Computed values

| formula | space group | system | method | remark | result |
|---|---|---|---|---|---|
| Co8Pt | I4/mmm | +0.5% uniaxial strain along [110] | DFT-PBEsol | - | density of states within about 0.2 eV of the Fermi level 1.082 states/eV per atom; spin polarisation near the Fermi level -66.31 %; largest spin moment on one atom 1.661 μB; energy relative to the unstrained cell 0.157 meV/atom; uniaxial stress, positive in tension 0.951 GPa |
| cubic Ti-Co-Cu compound TiCoCu<sub>4</sub> | F-43m, cubic | - | DFT-r2SCAN | doubtful | density of states within about 0.2 eV of the Fermi level 0.704 states/eV per atom; spin polarisation near the Fermi level -15.27 %; largest spin moment on one atom 1.852 μB |
| orthorhombic Mo-Co-Ir compound Mo<sub>2</sub>Co<sub>5</sub>Ir | Amm2, orthorhombic | - | rev-vdW-DF2 | - | density of states within about 0.2 eV of the Fermi level 0.854 states/eV per atom; spin polarisation near the Fermi level 3.23 %; largest spin moment on one atom 0.508 μB |
| monoclinic strontium platinum silicide (Sr<sub>2</sub>Pt<sub>6</sub>Si) | C2/m, monoclinic | - | DFT-r2SCAN | - | density of states within about 0.2 eV of the Fermi level 0.310 states/eV per atom |
| cubic BaNbO<sub>3</sub> | - | biaxially strained by +2% in the (110) plane | DFT (LDA) | - | density of states within about 0.2 eV of the Fermi level 0.260 states/eV per atom |
| monoclinic niobium molybdenum selenide (NbMoSe<sub>4</sub>) | Pm, monoclinic | - | HSE06+D3(BJ) | - | density of states within about 0.2 eV of the Fermi level 0.342 states/eV per atom |
| monoclinic palladium platinum copper oxide (PdPtCu<sub>2</sub>O<sub>4</sub>) | P2/m, monoclinic | - | r2SCAN+rVV10 | - | density of states within about 0.2 eV of the Fermi level 0.737 states/eV per atom |
| cubic ordered Si<sub>0.75</sub>Sn<sub>0.25</sub> | Fm-3m, cubic | - | optB88-vdW | - | density of states within about 0.2 eV of the Fermi level 0.539 states/eV per atom; mean Fermi velocity 12.77 10⁵ m/s |
| In2GaAs3 | I4/mmm | - | rev-vdW-DF2 | - | density of states within about 0.2 eV of the Fermi level 0.548 states/eV per atom |
| ordered TiI1.5Br1.5 | Amm2 | - | rev-vdW-DF2 | - | density of states within about 0.2 eV of the Fermi level 0.777 states/eV per atom |
| hexagonal La-Cu-Pb-Sn compound La<sub>2</sub>Cu<sub>2</sub>PbSn | P-6m2, hexagonal | biaxially strained by +1.6% in the (0001) plane | DFT-PBEsol | - | density of states within about 0.2 eV of the Fermi level 0.316 states/eV per atom; energy relative to the unstrained cell 5.364 meV/atom; mean in-plane stress, positive in tension 2.117 GPa |
| monoclinic titanium platinum selenide (TiPtSe<sub>4</sub>) | P2/m, monoclinic | cell parameters taken from TiPtS<sub>4</sub> | vdW-DF-C09 | - | density of states within about 0.2 eV of the Fermi level 0.302 states/eV per atom |
| hexagonal Mg-Y-Pd compound MgYPd | P-62m, hexagonal | - | SCAN | - | density of states within about 0.2 eV of the Fermi level 0.761 states/eV per atom |
| tetragonal Zr-W-Au compound Zr<sub>2</sub>WAu | P4/mmm, tetragonal | - | vdW-DF3-opt2 | - | density of states within about 0.2 eV of the Fermi level 0.773 states/eV per atom; mean Fermi velocity 4.177 10⁵ m/s |
| tetragonal V-Sn compound VSn<sub>2</sub> | I4/mcm, tetragonal | - | DFT-r2SCAN | - | density of states within about 0.2 eV of the Fermi level 0.665 states/eV per atom; energy relative to the P6422 structure -163.1 meV/atom |
| tetragonal In-Au-Sn compound In<sub>2</sub>Au<sub>2</sub>Sn<sub>3</sub> | I4/mmm, tetragonal | +1% axial strain in the [010] direction | DFT-PBEsol | - | density of states within about 0.2 eV of the Fermi level 0.416 states/eV per atom |